We ran r2SCAN on a C interstitial paired with a substitutional Ge dopant (C$_\text{i}$–Ge$_\text{C}$) in diamond (C) (charge state -2) (remark: such values missed their lab check; one k-point can split like atoms by about 0.3 eV) and found that its initial-state chemical shift of the carbon 1s binding energy for one atom 2.6 Å from the centre of the defect, referenced to the perfect lattice is -2.79 eV, its initial-state chemical shift of the carbon 1s binding energy for one atom 2.9 Å from the centre of the defect, referenced to the perfect lattice is -2.93 eV, its initial-state C 1s core-level binding-energy shift relative to the perfect crystal, averaged over 2 atoms 3.0 Å from the defect center is -1.65 eV and its initial-state C 1s core-level binding-energy shift relative to the perfect crystal, averaged over 2 atoms 3.1 Å from the defect center is -1.73 eV.